Calculated properties

[r²SCAN0] Cs2InScS4 (P-3m1): computed E_g^dir = 4.031 eV
[HSE06] monoclinic AgAlCdSe₃ (Cm): computed E_g^dir = 1.383 eV